Computed values

At the r2SCAN meta-GGA level, Fe3Rh2Pt3 [Immm] shows an ω_p of 4.13 eV, an rms Fermi velocity ⟨v_F²⟩^(1/2) of 3.85 ×10⁵ m/s, a ρλ of 13.3 ×10⁻¹⁶ Ω m², a minimum plasma frequency of 3.67 eV, a max. plasma freq. of 4.40 eV and a resistivity–mean free path product along the best axis of 11.5 ×10⁻¹⁶ Ω m². According to r2SCAN meta-GGA, Sc6AsP2Se3 [C2/m] has an ω_p of 3.68 eV, an rms Fermi velocity ⟨v_F²⟩^(1/2) of 5.15 ×10⁵ m/s, a ρλ of 19.7 ×10⁻¹⁶ Ω m², a minimum plasma frequency of 2.94 eV, a max. plasma freq. of 4.05 eV and a resistivity–mean free path product along the best axis of 16.8 ×10⁻¹⁶ Ω m². At the r2SCAN meta-GGA level, Mn4GaSnC2 [P-6m2, #187] shows an ω_p of 3.22 eV, an rms Fermi velocity ⟨v_F²⟩^(1/2) of 3.36 ×10⁵ m/s, a ρλ of 19.2 ×10⁻¹⁶ Ω m², a minimum plasma frequency of 1.61 eV, a max. plasma freq. of 3.77 eV and a resistivity–mean free path product along the best axis of 14.5 ×10⁻¹⁶ Ω m². At the r2SCAN meta-GGA level, Zr4C2Sb [Cmcm] shows an ω_p of 2.78 eV, an rms Fermi velocity ⟨v_F²⟩^(1/2) of 4.20 ×10⁵ m/s, a ρλ of 28.0 ×10⁻¹⁶ Ω m², a minimum plasma frequency of 2.19 eV, a max. plasma freq. of 3.46 eV and a resistivity–mean free path product along the best axis of 18.5 ×10⁻¹⁶ Ω m².